Computed values

r2SCAN run on monoclinic HfNb8WC8H2 in Cm, (20-3) facet finished: γ_surf = 2.07 J/m^2